First-principles data

PW91 predicts that tetragonal BaAl2TiO6 (P4/mmm, no. 123) has a formation energy of -2.66 eV per atom.